Computed values

ωB97X-D3(BJ) run on gas-phase reaction W(OH)Br4 + H2O → W(OH)2Br3 + HBr finished: newly formed W–O bond distance in product 1 = 1.85 angstrom, Mayer bond order between the newly bonded W and O atoms in the first product = 1.27, Hirshfeld stockholder charge on the first product's tungsten atom = 0.59 e, length of the newly formed H–Br bond in the second product = 1.42 angstrom, Mayer bond index for the H-Br bond formed in the second product = 0.99